Calculated properties

compound	symmetry	case	functional	result
Y₄Sn₃	I4̄3d	neutral Sn-on-Y antisite, calculated in a cell of 28 atoms	r2SCAN meta-GGA	electronic density of states near the Fermi level (within about 0.4 eV) 0.367 states/eV per atom
InGa₃BP₅	Cm	-	PET-OMat-S (machine-learned potential)	volume per atom 20.0 Å³/atom